PBE0-D3(BJ) on r2SCAN+rVV10 geometries gives one N2 molecule in amorphous SiOC (9 at.% C, no H, modeled as Si42C10O64) (passing through a ring of 6 Si, 1 C and 5 O at one periodic cell's bottleneck, centred 1.73 Å from the nearest atom of the undisturbed structure, closest contact 2.29 Å between N of the gas and O of the glass) (remark: not checked against measurements; the glass is a bond-switching model; for the intact gas, which may also react with the glass) a barrier to permeation (highest point of the easiest path through the glass, relative to the free gas) of 2.85 eV and a barrier to diffusion (highest point of the easiest path through the glass, relative to the lowest site) of 3.18 eV.
rev-vdW-DF2 gives the reaction SiH3SiH* → SiH3* + SiH* on Ni-terminated δ-Ni2Si(100) (axes b < a < c) (remark: this method missed its lab check) an activation barrier from the adsorbed reactant of 0.26 eV.
ωB97M-V//ωB97X-D3(BJ) gives the gas-phase dissociation GaO⁺ → Ga⁺ + O (remark: not checked against measurements) a dissociation energy at 0 K of 0.13 eV.
r2SCAN+rVV10 predicts that Si2Cl6 adsorbed on bare bixbyite In2O3(111) (coverage 0.56 per nm², intact) (remark: at best metastable, as a reacted form is lower in r2SCAN+rVV10) has a net Bader charge on the adsorbate of 0.02 e and a vacuum level shift on adsorption of -0.41 eV.
rev-vdW-DF2 predicts that a 5-layer stack of BN in Ab Ca Ac Cb Bc stacking (stacking order: bottom → top, anions: uppercase) (remark: not checked against measurements) has a lattice constant (fixed at the lone layer's) of 2.509 Å, an interlayer binding energy (per interface) of 21.24 meV/Å², an electrostatic potential step (vacuum above minus below) of 4.8 mV and an out-of-plane 2D polarization (positive upward) of 0.043 pC/m.
rev-vdW-DF2 predicts that the band of the bend of SiH bonded to Ge and two Si (2 modes per cell) at the reacting site before the step H* + H* → H2(g) (at the two atoms of one dimer (Si-H and Ge-H)) on otherwise pristine 2×1-reconstructed silicon (001) surface (computational cell 2.4 nm² in area) (remark: not checked against measurements) has an infrared intensity (per cell, field normal to the surface) of 0.1 km/mol.
optB86b-vdW on r2SCAN geometries predicts that Ag migration by the interstitial mechanism in Ti2N (P42/mnm) (remark: not checked against measurements) has a migration barrier (along [001]) of 0.44 eV, a migration barrier (in all three dimensions) of 2.45 eV and a solution energy at the highest saddle (against bulk Ag) of 5.60 eV.
ωB97X-D3(BJ) gives gaseous NiH2 (name: nickel dihydride) (remark: a ground state's spin is unsure) a Hirshfeld charge on the Ni atom of 0.28 e, a Hirshfeld charge on each H atom of -0.14 e, a Hirshfeld spin population on the Ni atom of 1.77 and a Hirshfeld spin population on each H atom of 0.12.